At the DFT (PBEsol) level, ordered Mg0.75Hg0.25S0.75Se0.25 (Amm2) shows a bulk modulus K of 56 GPa.
At the HSE06+D3(BJ) level, C10H4F3NO2S (P21/c) (at 6 GPa) (remark: without LO-TO splitting) shows a maximum zone-center phonon frequency (no LO-TO splitting) of 3366 cm⁻¹.